SnSi7N10 (space group Pc) by r2SCAN shifted to the HSE06 gap -> static index of refraction (electronic only) 2.07, high-frequency dielectric constant 4.28, refractive index at a wavelength of 589 nm 2.12, Δn (long-wavelength limit) 0.054, Δn(589 nm) 0.064, Abbe value 28
yttrium molybdenum oxide (Y2MoO6) (space group #142) by DFT (r2SCAN) -> elastic constant C11 206 GPa, elastic constant C12 70.0 GPa, elastic constant C13 77.9 GPa, elastic constant C33 256 GPa, elastic constant C44 26.9 GPa, elastic constant C66 42.8 GPa
CdTa(BF4)F6 (space group P21/c) by DFT (r2SCAN) -> mean Bader charge on cadmium atoms 1.64 e, mean Bader charge on tantalum atoms 3.30 e, mean Bader charge on boron atoms 2.53 e, mean Bader charge on fluorine atoms -0.75 e
PdPtCuIn (space group Pmmm) by DFT (r2SCAN) -> mean Bader charge on palladium atoms -0.35 e, mean Bader charge on platinum atoms -0.76 e, mean Bader charge on copper atoms 0.23 e, mean Bader charge on indium atoms 0.88 e
LuSbI6 (space group C2) by r2SCAN+rVV10 -> number of electrons in occupied 5p states per I atom 5.2, iodine 5p band centre (filled states only, valence band top at zero) -1.74 eV
Rb2PbMgF6 (space group Fm-3m) by r2SCAN + SOC -> VB spin splitting 0.00 meV, k-linear spin-splitting coefficient of the valence band 0.00 eV Å, conduction band spin-splitting energy 0.00 meV, spin-splitting strength α in the conduction band 0.00 eV Å
Ba5InGa2 (space group I4/mcm) by DFT (r2SCAN) -> number of electrons in occupied 4s states per Ga atom 1.5, normalized first moment of the occupied Ga 4s projected density of states about EF -5.61 eV, number of electrons in occupied 4p states per Ga atom 3.1, normalized first moment of the occupied Ga 4p projected density of states about EF -1.14 eV
yttrium cobalt boride (YCo12B6) (space group #166) by DFT (r2SCAN) -> atomic volume 9.8 Å³/atom
Y2Rh2Al (space group Immm) by DFT (r2SCAN) -> volume-specific absorption cross-section σ_abs/V of a small sphere in H₂O (400–700 nm) 16 μm²/μm³, volume-specific absorption cross-section σ_abs/V of a small sphere in H₂O (700–1350 nm) 6.1 μm²/μm³
strontium vanadium molybdenum oxide (Sr2VMoO6) (space group #67) by r2SCAN+U -> mean Bader charge on strontium atoms 1.63 e, mean Bader charge on vanadium atoms 2.18 e, mean Bader charge on molybdenum atoms 2.38 e, mean Bader charge on oxygen atoms -1.30 e
KSeH (space group #11) by r2SCAN+rVV10 shifted to the HSE06 gap -> refractive index at 589 nm at 9° to the c axis 1.83, b-axis refractive index at 589 nm 1.83, refractive index at 589 nm nearly normal to the bc plane 1.85
Nb-Fe-Zn compound Nb2Fe3Zn (space group #166) by DFT (r2SCAN) -> incompressibility 168 GPa
potassium zinc nickel fluoride (K3ZnNi2F9) (space group #123) by r2SCAN+U -> dNN(Ni–F) 2.00 Å, dNN(Zn–F) 2.01 Å, dNN(K–F) 2.84 Å
La-Rh-Pt compound La3RhPt (space group #11) by DFT (r2SCAN) -> bare Drude plasma energy 2.52 eV, smallest eigenvalue of the unscreened plasma frequency tensor 2.02 eV, energy of the lowest-lying plasmon 10.67 eV, Q_LSP (−ε′/ε″) at 633 nm 0.15, solar absorptance of an opaque sample 43 %, fraction of daylight transmitted by a 10-nm-thick film 31 %
silver iron bromide (Ag2FeBr4) (space group #121) by r2SCAN+U+rVV10 -> electron band mass 0.55 m_0
calcium aluminum germanide (Ca3Al2Ge2) (space group #71) by DFT (r2SCAN) -> fraction of daylight transmitted by a 10-nm-thick film 26 %, width of the hyperbolic frequency range 0.36 eV, mean imaginary part of the interband dielectric function from 800 to 2500 nm 8.2
Cu-Au-Ga compound Cu4Au2Ga (space group #65) by DFT (r2SCAN) -> real permittivity ε′ at 633 nm -14, imaginary dielectric function ε2(633 nm) 13
PuNiAsN (space group P4/nmm) by DFT (r2SCAN) -> magnetic moment 0.00 μ_B/atom
Sr2ZnRhO5 (space group Cmc21) by r2SCAN shifted to the HSE06 gap -> index of refraction for a-polarized light (589 nm) 0.36, b-axis refractive index at 589 nm 2.61, c-axis refractive index at 589 nm 2.15
ErTl3 (space group Pm-3m) by DFT (r2SCAN) -> Er 5d contribution to N(EF) in states per eV per Er atom 0.68, Tl 6s contribution to N(EF) in states per eV per Tl atom 0.072, Tl 6p contribution to N(EF) in states per eV per Tl atom 0.30
Ru-Rh compound Ru4Rh5 (space group #139) by DFT (r2SCAN) -> real permittivity ε′ at 633 nm -36, imaginary dielectric function ε2(633 nm) 42
Sc-Zr-Ag compound Sc3Zr2Ag3 (space group #71) by DFT (r2SCAN) -> real permittivity ε′ at 633 nm -5.0, imaginary dielectric function ε2(633 nm) 15
NaGdOSe (space group #119) by DFT (r2SCAN) -> me* in the ab plane 0.56 m_0, effective electron mass in the c direction 5.0 m_0
Hf-Ir-In compound Hf6IrIn2 (space group #189) by DFT (r2SCAN) -> EFG Vzz (In) 17.3 ×10²¹ V/m², In-site field-gradient asymmetry parameter 0.00, In quadrupolar coupling magnitude 323 MHz, highest-frequency In NQR line 53.9 MHz